DFT results

DFT (LDA) gives a sheet of Bi2S3 (R-3m) (2 layers) an electron affinity χ of 5.6 eV. HSE06@PBE gives the (001) surface of rock-salt ZnO (Fm-3m) (6.4 Å film) an electron affinity χ of 4.0 eV. Experiment gives ZnO (P63mc) an electron affinity of 4.35 eV (approximate). PBE+D3(BJ) gives a sheet of HfSnS4 (C2/m) (3 layers) an electron affinity χ of 6.2 eV. DFT-PBEsol gives the K5Sr2Bi3(100) surface (I4/mmm, No. 139) (11.5-Å-thick slab) an electron affinity χ of 2.6 eV. DFT-PBEsol predicts that the (010) surface of Ge2BiSbTe5 (Cm) (6.2 Å film) has an electron affinity χ of 3.7 eV. DFT-PBE gives the Cd2ZnTe3(100) surface (I-4m2, No. 119) (6.8-Å-thick slab) an electron affinity χ of 3.8 eV. PBE0 gives the (11-20) surface of MgInAlO4 (R3m) (8.3 Å film) an electron affinity χ of 3.1 eV. r2SCAN+D3(BJ)-ATM predicts that the ScAlN2(110) surface (P4/mmm, No. 123) (6.4-Å-thick slab) has an electron affinity χ of 1.9 eV. DFT-PBE gives the ScZnAlO4(11-20) surface (R3m, No. 160) (6.4-Å-thick slab) an electron affinity χ of 2.8 eV. DFT-PBE predicts that the pyrite-type FeSe2(001) surface (11.4-Å-thick slab) (remark: doubtful) has an electron affinity χ of 4.3 eV. HSE06@PBE predicts that the MgZnSe2(11-20) surface (P3m1, No. 156) (8.2-Å-thick slab) has an electron affinity χ of 3.3 eV. DFT-PBEsol predicts that the tetragonal AgInSe2(110) surface (8.6-Å-thick slab) has an electron affinity χ of 4.5 eV.